Computed values

With scalar-relativistic LDA, we obtain for a single gas-phase pair of neutral Cr and Mn atoms (lowest electronic state found, head-on collision, vs. center-of-mass energy) (remark: not checked against measurements) a distance of closest approach (at 1000 eV) of 0.508 Å and a distance of closest approach (at 3000 eV) of 0.3451 Å.

With scalar-relativistic Hartree-Fock, we obtain for an isolated pair of neutral P and In atoms (lowest electronic state found, head-on collision, by centre-of-mass energy) (remark: not checked against measurements) a distance of closest approach (at 1000 eV) of 0.557 Å and a distance of closest approach (at 3000 eV) of 0.3775 Å.

With scalar-relativistic ωB97M-V, we obtain for a single gas-phase pair of neutral Li and F atoms (lowest electronic state found, head-on collision, vs. center-of-mass energy) (remark: not checked against measurements) a distance of closest approach (at 1 eV) of 1.024 Å, a distance of closest approach (at 3 eV) of 0.981 Å, a distance of closest approach (at 10 eV) of 0.879 Å, a distance of closest approach (at 30 eV) of 0.717 Å, a distance of closest approach (at 100 eV) of 0.4593 Å and a distance of closest approach (at 300 eV) of 0.2937 Å.

With scalar-relativistic MP2, we obtain for an isolated pair of neutral O and F atoms (lowest electronic state found, head-on collision, by centre-of-mass energy) (remark: not checked against measurements) a distance of closest approach (at 3000 eV) of 0.1465 Å.